{"compound": "amorphous InGaZnO4 (a-InGaZnO4)", "system": "Ga atom (bonded to 4 O at 1.80 to 1.90 Å), defect-free, melt-quenched sample 2", "method": "r²SCAN with semicore states", "remark": "such values missed their lab check; a learned potential made the glass", "⁷¹Ga quadrupole coupling C_Q (eQV_zz/h) [MHz]": 18.4}